First-principles data

tetragonal CaAl4 (space group I4/mmm, #139), calcium-on-aluminum-site plus aluminum monovacancy pair; RPBE + transition-state theory with r2SCAN vibrations (remark: the same calculation in r2SCAN missed its lab check on diffusion in compounds); log10 of the defect diffusivity in the basal plane in cm²/s at 300 °C -13.0
monoclinic Mo3Al8 (space group C2/m, #12), molybdenum vacancy, β = 101°; RPBE + transition-state theory with r2SCAN vibrations (remark: the same calculation in r2SCAN missed its lab check on diffusion in compounds; a lower path may exist; uses lower magnetic states in which it wasn't relaxed; the path runs obliquely to this direction); base-10 logarithm of the a-axis defect diffusivity in cm²/s at 300 °C -35.8
the Si vacancy on Mo/Si-terminated A15 Mo3Si(100), ideal cut, lowest-energy termination; r2SCAN + transition-state theory with r2SCAN vibrations (remark: this method missed its lab check on pure metals' adatoms; a lower path may exist); base-10 logarithm of the defect's surface diffusion coefficient in cm²/s along the faster of two perpendicular axes at 300 °C -23.4; base-10 logarithm of the surface mass diffusivity δD in cm³/s for the stoichiometric crystal at 100 °C, along the faster of two orthogonal in-plane directions -82.8; base-10 logarithm of the surface mass diffusivity δD in cm³/s for the stoichiometric crystal at 300 °C, along the faster of two orthogonal in-plane directions -56.3; base-10 logarithm of the surface mass diffusivity δD in cm³/s for the stoichiometric crystal at 400 °C, along the faster of two orthogonal in-plane directions -48.9
CaSi (space group Cmcm), Si on Ca's site paired with one Ca vacancy; RPBE + transition-state theory with r2SCAN vibrations (remark: the same calculation in r2SCAN missed its lab check on diffusion in compounds; a lower path may exist); base-10 logarithm of the a-axis defect diffusivity in cm²/s at 300 °C -10.1
Al3Nb (space group I4/mmm), Al-Nb divacancy, D022 structure; RPBE + transition-state theory with r2SCAN vibrations (remark: the same calculation in r2SCAN missed its lab check on diffusion in compounds; a lower path may exist); base-10 logarithm of the c-axis defect diffusivity in cm²/s at 300 °C -29.4
adsorbed atomic Cu on Al/Cu-terminated CuAl(20-1) (C2/m phase), most stable displacive 1×1 reconstruction found, indexed in the β = 125° cell; RPBE + transition-state theory with r2SCAN vibrations (remark: the same calculation in r2SCAN missed its lab check on pure metals' adatoms; this form of the face wouldn't be stable in equilibrium); log10 of the defect diffusivity along [0-10] in cm²/s at 300 °C -7.2; log10 of the surface mass-transport diffusivity δD (cm³/s) at 100 °C along [0-10], stoichiometric crystal -23.5; log10 of the surface mass-transport diffusivity δD (cm³/s) at 300 °C along [0-10], stoichiometric crystal -18.9; log10 of the surface mass-transport diffusivity δD (cm³/s) at 400 °C along [0-10], stoichiometric crystal -17.6
adsorbed atomic Si on Rh/Si-terminated RhSi(100) (B20 structure), unreconstructed surface, lowest-energy termination; RPBE + transition-state theory with r2SCAN vibrations (remark: the same calculation in r2SCAN missed its lab check on pure metals' adatoms); base-10 logarithm of the defect's surface diffusion coefficient in cm²/s along the faster of two perpendicular axes at 300 °C -5.7; base-10 logarithm of the surface mass diffusivity δD in cm³/s for the stoichiometric crystal at 100 °C, along the faster of two orthogonal in-plane directions -29.0; base-10 logarithm of the surface mass diffusivity δD in cm³/s for the stoichiometric crystal at 300 °C, along the faster of two orthogonal in-plane directions -22.0; base-10 logarithm of the surface mass diffusivity δD in cm³/s for the stoichiometric crystal at 400 °C, along the faster of two orthogonal in-plane directions -20.1
Al vacancy on Al-terminated L12 Al3Sc(210), unreconstructed surface, lowest-energy termination; RPBE + transition-state theory with r2SCAN vibrations (remark: the same calculation in r2SCAN missed its lab check on pure metals' adatoms; its lowest form is 2 × Al vacancy plus Al adatom; a lower form of the defect may exist; uses lower magnetic states in which it wasn't relaxed; this ideal face wouldn't be stable in equilibrium); log10 of the defect diffusivity along [001] in cm²/s at 300 °C -6.4
vacant Pd site on the Pd/Si-terminated (10-10) facet of Pd2Si (structure type Fe2P), unreconstructed surface, lowest-energy termination; RPBE + transition-state theory with r2SCAN vibrations (remark: the same calculation in r2SCAN missed its lab check on pure metals' adatoms; the vibrations may not be converged with the k-points; the crystal distorts easily, so it may depend on the cell; may be far off, as the crystal is nearly unstable); log10 of the defect diffusivity along [001] in cm²/s at 300 °C -6.6; log10 of the surface mass-transport diffusivity δD (cm³/s) at 100 °C along [001], stoichiometric crystal -22.9; log10 of the surface mass-transport diffusivity δD (cm³/s) at 300 °C along [001], stoichiometric crystal -19.0; log10 of the surface mass-transport diffusivity δD (cm³/s) at 400 °C along [001], stoichiometric crystal -17.9
orthorhombic Rh2Si (space group Pnma, #62), silicon-on-rhodium-site plus rhodium monovacancy pair; r2SCAN + transition-state theory with r2SCAN vibrations (remark: this method missed its lab check on diffusion in compounds); log₁₀ of the defect's own diffusivity parallel to b (cm²/s, not multiplied by defect concentration) at 300 °C -11.9
the Al adatom on Al-terminated D022 Al3Hf(101), ideal cut, lowest-energy termination; r2SCAN + transition-state theory with r2SCAN vibrations (remark: this method missed its lab check on pure metals' adatoms); log10 of the defect diffusivity along [010] in cm²/s at 300 °C -4.5; log10 of the surface mass-transport diffusivity δD (cm³/s) at 100 °C along [010], stoichiometric crystal -25.6; log10 of the surface mass-transport diffusivity δD (cm³/s) at 300 °C along [010], stoichiometric crystal -19.8; log10 of the surface mass-transport diffusivity δD (cm³/s) at 400 °C along [010], stoichiometric crystal -18.2
single silicon atom adsorbed on the Si-terminated (111) facet of TiSi2 in the C54 structure, ideal cut, with a the shortest axis and c the longest; PBEsol + transition-state theory with r2SCAN vibrations (remark: the same calculation in r2SCAN missed its lab check on pure metals' adatoms; another, rearranged cut of this plane is lower; the path runs obliquely to this direction); log10 of the defect diffusivity along [-110] in cm²/s at 300 °C -7.5; log10 of the surface mass-transport diffusivity δD (cm³/s) at 100 °C along [-110], stoichiometric crystal -23.3; log10 of the surface mass-transport diffusivity δD (cm³/s) at 300 °C along [-110], stoichiometric crystal -18.9; log10 of the surface mass-transport diffusivity δD (cm³/s) at 400 °C along [-110], stoichiometric crystal -17.6
hexagonal IrAl3 (space group P6_3/mmc, #194), iridium-on-aluminum-site plus aluminum monovacancy pair; RPBE + transition-state theory with r2SCAN vibrations (remark: the same calculation in r2SCAN missed its lab check on diffusion in compounds; a lower path may exist; a lower form of the defect may exist; the crystal distorts easily, so it may depend on the cell); base-10 logarithm of the c-axis defect diffusivity in cm²/s at 300 °C -20.4
cubic LiAl3 (space group Pm-3m, #221), aluminum vacancy; PBEsol + transition-state theory with r2SCAN vibrations (remark: the same calculation in r2SCAN missed its lab check on diffusion in compounds; its lowest form is Li vacancy plus Li on Al's site); log10(D_defect / cm² s⁻¹) at 300 °C -8.7
RuAl (space group Pm-3m), Ru-Al divacancy; RPBE + transition-state theory with r2SCAN vibrations (remark: the same calculation in r2SCAN missed its lab check on diffusion in compounds; its lowest form is 2 × Ru vacancy plus Ru on Al's site; a lower path may exist; uses lower magnetic states in which it wasn't relaxed; an unusually large prefactor, for which the harmonic approximation is untested); log10(D_defect / cm² s⁻¹) at 300 °C -19.5
Al3Zr (space group I4/mmm), Al vacancy, D023 structure; r2SCAN + transition-state theory with r2SCAN vibrations (remark: this method missed its lab check on diffusion in compounds); log10 of the defect diffusivity in the basal plane in cm²/s at 300 °C -10.9